{"compound": "CaH₂", "space_group": "Fm3̄m", "method": "BLYP+D3", "heat of formation [eV atom⁻¹]": -0.8, "experimental value": "CaH2 (Pnma): formation enthalpy -186.2 kJ/mol (298 K)"}